DFT results

1. Co substituting for Al at the (112)[1-10] symmetric tilt grain boundary in θ-CuAl2, substituting on the most open Al site, one solute atom per 0.83 nm²: DFT-r2SCAN (remark: not checked against measurements; a lower, rearranged form isn't counted) ΔE_seg from a substitutional site in bulk CuAl2 (negative = attractive) -0.30 eV